Ca4SiP4 (space group P42/nmc, no. 137) (at 300 K) was studied in r2SCAN meta-GGA, where its lattice thermal conductivity (a) equals 5.1 W/(m K), its lattice thermal conductivity (b) equals 5.1 W/(m K) and its lattice thermal conductivity (c) equals 4.0 W/(m K).